DFT results

formula  symmetry  functional  electrons outside the atoms per formula unit
Ti8Ni3Ag  P4/mmm  r²SCAN  0.80